{"formula": "zinc-blende InP", "sg": "F-43m", "case": "Be on In's site next to interstitial H, charge 0, atom: Be with 3 P at 2.15 Å, part of the defect", "xc": "PBEsol ΔSCF on r2SCAN geometries", "remark": "such values missed their lab check, which had only other elements; one k-point can split like atoms by about 0.3 eV", "core-level Be 1s binding-energy shift (relative to Be on In's site at charge -1) [eV]": 0.59}
{"formula": "InN(000-1):H", "case": "reaction GaCH3(g) + H* → GaH(CH3)* (insertion in a surface bond) at a surface N atom, H on three top atoms in four, 1.30 nm² cell", "xc": "transition-state theory on HSE06-D3(BJ)//r2SCAN+rVV10", "remark": "not checked against measurements", "log10 of the rate of crossing the barrier in s⁻¹ (from the gas at 1 Torr, per free site, 550 °C)": 4.4, "log10 of the rate of crossing the barrier in s⁻¹ (from the gas at 1 Torr, per free site, 700 °C)": 4.1, "log10 of the rate constant of crossing the barrier in s⁻¹ (from the adsorbed state, 400 °C)": 4.2, "log10 of the rate constant of crossing the barrier in s⁻¹ (from the adsorbed state, 550 °C)": 5.8, "log10 of the rate constant of crossing the barrier in s⁻¹ (from the adsorbed state, 700 °C)": 7.0}